1. TiTaC$_{2}$ (titanium tantalum carbide) (space group P-3m1, #164), (10-10) surface plane, t$_{film}$ = 8.9 Å: LDA workfunction 4.4 eV
2. MgSc3Au2 (space group P4/mmm), (110) surface, 9.7 Å film: HSE06 workfunction 3.9 eV
3. Hf$_{2}$Al intermetallic (space group I4/mcm, #140), (100) surface plane, t$_{film}$ = 10.1 Å: r2SCAN+rVV10+SOC workfunction 3.3 eV
4. LaAu$_{2}$ intermetallic (space group Imma, #74), (110) surface plane, t$_{film}$ = 9.8 Å: r2SCAN workfunction 3.3 eV
5. Ti3Zn2N (space group P4132), (001) surface, 10.1 Å film: PBEsol workfunction 3.8 eV
6. Ti$_{6}$In$_{2}$N (titanium indium nitride) (space group Fm-3m, #225), (111) surface plane, t$_{film}$ = 9.5 Å: PBEsol workfunction 4.6 eV
7. TiRhSi, (100) film, about 12 Å thick, with Hf for the outermost Ti: r2SCAN workfunction 3.1 eV
8. Pt3Pd2 (space group I4/mmm), (110) surface, 7.8 Å film: rev-vdW-DF2 workfunction 5.6 eV
9. HfZr$_{2}$MoC$_{4}$ (hafnium zirconium molybdenum carbide) (space group R3m, #160), (11-20) surface plane, t$_{film}$ = 6.5 Å: BLYP workfunction 2.7 eV
10. BaScAu intermetallic (space group P4/nmm, #129), (100) surface plane, t$_{film}$ = 7.2 Å: HSE06 workfunction 2.5 eV
11. TiPdGe (titanium palladium germanide) (space group P6$_{3}$mc, #186), (11-20) surface plane, t$_{film}$ = 8.4 Å: PBEsol workfunction 4.5 eV
12. Y8RuCu2 (space group C2/m), (110) surface, 9.6 Å film: HISS workfunction 3.0 eV
13. NbMo$_{5}$ intermetallic (space group C2/m, #12), (010) surface plane, t$_{film}$ = 8.9 Å: r2SCAN workfunction 4.6 eV
14. La$_{2}$Co$_{2}$Ge$_{2}$N(010) surface (space group C2/m, #12), t$_{film}$ = 9.8 Å: LDA workfunction 3.8 eV
15. MoIr intermetallic, thin (110)-oriented layer, slab thickness ca. 10 Å, Miller indices {100} in the underlying cubic lattice, Co substitution at the outermost Ir positions: PBEsol+SOC workfunction 4.3 eV
16. La$_{6}$In$_{2}$N (lanthanum indium nitride) (space group Fm-3m, #225), (111) surface plane, t$_{film}$ = 5.8 Å: LDA workfunction 3.1 eV
17. Co2PdNi2 (space group I4/mmm), (110) surface, 3.6 Å film: r2SCAN workfunction 4.8 eV
18. SrCaGe (space group P-62m), (10-10) surface, 6.9 Å film: PBEsol workfunction 2.5 eV
19. CaPd$_{4}$In$_{2}$ intermetallic, thin (100)-oriented layer, around 8 Å in thickness, indices relative to the ordered structure's axes, outermost In exchanged for Tl: HISS workfunction 4.1 eV
20. YZn2Ga2 (space group P4/nmm), (100) surface, 6.1 Å film: r2SCAN (remark: doubtful: the cells may differ in a second way, such as a distortion that only some of them made, so their differences needn't come from the stated change) workfunction 3.9 eV
21. YbGa$_{2}$Al$_{2}$ intermetallic (space group I4/mmm, #139), (100) surface plane, t$_{film}$ = 4.1 Å: r2SCAN workfunction 4.2 eV
22. SrMg$_{2}$PtGa intermetallic, thin (100)-oriented layer, thickness ~9 Å, In replacing the outermost Ga atoms: r2SCAN workfunction 3.4 eV
23. CoPdSn$_{2}$ intermetallic (space group P-3m1, #164), (10-10) surface plane, t$_{film}$ = 13.6 Å: PBEsol workfunction 4.3 eV
24. LaNiGeN(100) surface (space group P4/nmm, #129), t$_{film}$ = 5.7 Å: EV93 workfunction 2.6 eV